Calculated properties

- 4H-SiC [P63mc], C on Si's site next to N on C's site, 4H polytype, charge 0, spin 1/2, on the hexagonal site of C and the quasi-cubic site of Si, about Cs symmetry, nucleus: Si with 4 C at 1.87 to 1.90 Å, 2.66 Å from the atom with the most spin, mean of 2 alike: DD-PBE0 on HSE06 geometries net spin on the atom (in its Voronoi cell) 0.037 electrons
- HfO2 [Pca21], Ti on Hf's site next to interstitial H, charge -2, spin 1/2, about C1 symmetry, nucleus: Hf with 7 O at 2.05 to 2.29 Å, 3.39 Å from the atom with the most spin: DD-PBE0 on HSE06 geometries (remark: the electron may be partly the host's own) net spin on the atom (in its Voronoi cell) 0.003 electrons